Simulation summary

[MS2] Zr4FeNiSb2 (zirconium iron nickel antimonide) [Pm, #6], at the lattice parameters of Zr4FeNiAs2: near-Fermi-level density of states (DOS, window half-width ≈ 0.2 eV) = 0.752 states/eV per atom
[HSE] Ti2IrPtCu2Al2 [P-4m2]: near-Fermi-level density of states (DOS, window half-width ≈ 0.2 eV) = 0.449 states/eV per atom
[GGA-PBEsol] Ta5Cr4 intermetallic [I4/mmm, #139], ε_biax = -1% in the (110) plane: near-Fermi-level density of states (DOS, window half-width ≈ 0.2 eV) = 0.862 states/eV per atom, energy relative to the unstrained structure = 2.958 meV/atom, avg. in-plane stress (+ = tension) = -3.154 GPa
[LDA] TiV5Mo2 [I4/mmm]: near-Fermi-level density of states (DOS, window half-width ≈ 0.2 eV) = 1.593 states/eV per atom
[GGA-PBEsol] inverse perovskite Sc3InN, ε_biax = +2.4% in the (111) plane: near-Fermi-level density of states (DOS, window half-width ≈ 0.2 eV) = 0.489 states/eV per atom, energy relative to the unstrained structure = 15.04 meV/atom, avg. in-plane stress (+ = tension) = 5.717 GPa
[r²SCAN] CdAu5P (cadmium gold phosphide) [P4/mmm, #123]: near-Fermi-level density of states (DOS, window half-width ≈ 0.2 eV) = 0.350 states/eV per atom
[OFR2] La2Ni4Al3Si (lanthanum nickel aluminum silicide) [P-4m2, #115]: near-Fermi-level density of states (DOS, window half-width ≈ 0.2 eV) = 0.733 states/eV per atom
[LDA] Mn2PtIn3 intermetallic [P4/mmm, #123]: near-Fermi-level density of states (DOS, window half-width ≈ 0.2 eV) = 0.696 states/eV per atom, spin polarisation in the vicinity of the Fermi level = -16.03 %, max. atomic spin moment m_s = 3.213 Bohr magnetons
[HSE] Mg4LaIn3 intermetallic [P4/mmm, #123]: near-Fermi-level density of states (DOS, window half-width ≈ 0.2 eV) = 0.337 states/eV per atom, Voigt–Reuss–Hill shear modulus = 26.37 GPa, Young's modulus E in the Hill approximation = 66.28 GPa, elastic stiffness coefficient c11 = 78.05 GPa, elastic stiffness coefficient c12 = 27.87 GPa, elastic stiffness coefficient c13 = 30.11 GPa
[GGA-PBEsol] TaV2MoO6 (tantalum vanadium molybdenum oxide) [R3, #146]: near-Fermi-level density of states (DOS, window half-width ≈ 0.2 eV) = 0.369 states/eV per atom, spin polarisation in the vicinity of the Fermi level = 68.28 %, max. atomic spin moment m_s = 1.336 Bohr magnetons
[MS0] Mn2Pt5Co intermetallic [P3m1, #156]: near-Fermi-level density of states (DOS, window half-width ≈ 0.2 eV) = 0.658 states/eV per atom, spin polarisation in the vicinity of the Fermi level = 29.45 %, max. atomic spin moment m_s = 3.989 Bohr magnetons
[LDA] Hf2SnSe4Te2 [C2/m, #12], at the lattice parameters of Hf2TiSe4Te2: near-Fermi-level density of states (DOS, window half-width ≈ 0.2 eV) = 0.258 states/eV per atom